With PBE0-D3(BJ)//ωB97X-D3(BJ), we obtain for the ligand redistribution NiCl₂(g) + BH₃(g) → NiHCl(g) + BH₂Cl(g) (remark: not checked against measurements) a ΔH_rxn at 298 K of 42.7 kJ mol⁻¹.
With r2SCAN + transition-state theory, we obtain for V_O in a-In-Ga-Zn-O (In:Ga:Zn = 5:1:6) (162-atom sample no. 5) (remark: a learned potential made the glass; not checked against measurements) an activation energy for defect diffusion (charge +2, 100–400 °C) of 1.01 eV and a log D0 (base 10, D0 in cm²/s) from the Arrhenius relation D = D0 exp(-Ea/kT), q = +2, 100 to 400 °C of -1.3.
With r2SCAN-D4//ωB97X-D3(BJ), we obtain for the gas-phase dissociative ionization e⁻ + AlCl3(NMe3) → AlCl3⁺ + NMe3 + 2 e⁻ (remark: not checked against measurements) a thermochemical threshold at 0 K of 12.97 eV.
With harmonic transition-state theory on r2SCAN+rVV10//rev-vdW-DF2, we obtain for the dissociation of adsorbed SiFCH₃ into adsorbed CH₃ and SiF on the Si-terminated Mo₃Si(110) surface (remark: the same calculation in rev-vdW-DF2 missed its lab check on barriers) a log10 kf(200 °C) in s⁻¹ of 1.5, a log10 kf(300 °C) in s⁻¹ of 3.4, a log10 kf(400 °C) in s⁻¹ of 4.8 and a log10 of the reverse rate coefficient in s⁻¹ per surface site at 300 °C, for unit coverages of the reacting species of 4.3.
With r2SCAN-D4/SMD//B3LYP-D4, we obtain for the reaction HCl + In(OH)₂(SbH₂)(H₂O) → InCl(OH)₂(H₂O) + SbH₃ in aqueous solution (undissociated molecules at 1 mol/L in pure water, no explicit solvent) (remark: checked against only a few measurements) a reaction free energy at 25 °C of -32.9 kJ mol⁻¹.
Calculations on the reaction Rh(EtCp)(CO)2(g) + 37/4 O2(g) → Rh(s) + 7 CO2(g) + 2 CO(g) + 9/2 H2O(g) with RPBE//rev-vdW-DF2 (remark: this method missed its lab check, putting depositions too far uphill) yield a reaction energy (electronic) of -36.18 eV, a thermodynamic driving force as ΔG of reaction at 200 °C, each gas at 1 bar of -38.03 eV, a thermodynamic driving force as ΔG of reaction at 300 °C, each gas at 1 bar of -38.44 eV and a thermodynamic driving force as ΔG of reaction at 400 °C, each gas at 1 bar of -38.85 eV.
With transition-state theory on rev-vdW-DF2//r2SCAN+rVV10, we obtain for the reaction WF6 → WF5* + F* (dissociative adsorption) on Mo(110), with half a layer of O in threefold hollows (2×1) (1.12 nm² cell) (remark: r2SCAN+rVV10 missed its lab check on barriers; a structure isn't fully relaxed) a log10 of the gas-surface reaction rate in s⁻¹ per free site at a reactant gas pressure of 1 Torr and 100 °C of 3.9, a log10 of the gas-surface reaction rate in s⁻¹ per free site at a reactant gas pressure of 1 Torr and 200 °C of 3.2, a log10 of the gas-surface reaction rate in s⁻¹ per free site at a reactant gas pressure of 1 Torr and 300 °C of 2.7, a log10 of the gas-surface reaction rate in s⁻¹ per free site at a reactant gas pressure of 1 Torr and 400 °C of 2.5, a log10 of the rate constant in s⁻¹ from the adsorbed state at 100 °C of 11.2 and a log10 of the rate constant in s⁻¹ from the adsorbed state at 200 °C of 11.5.
Calculations on Rh at an Nb site in a-NbN (mean over sites) with r2SCAN (remark: not checked against measurements; a learned potential made the glass) yield a substitutional formation energy referenced to bulk Rh and bulk Nb of 2.01 eV.